DFT results

The 96 O atoms in amorphous phase of InGaZnO4 (3 K/ps quench) (non-defective cell, melt-quench realization 1) was studied in r2SCAN meta-GGA (remark: not checked against measurements; a learned potential made the glass), where its average initial-state O 1s binding energy shift of the 6 atoms coordinated by 1 In, 2 Ga and 1 Zn relative to the overall O average equals 0.09 eV, its average initial-state O 1s binding energy shift of the 10 atoms coordinated by 1 In, 1 Ga and 1 Zn relative to the overall O average equals -0.11 eV, its average initial-state O 1s binding energy shift of the 13 atoms coordinated by 1 In, 1 Ga and 2 Zn relative to the overall O average equals 0.26 eV and its initial-state ΔBE(O 1s), avg. of the 4 atoms bonded to 1 In + 3 Zn vs. avg. of all O equals -0.13 eV.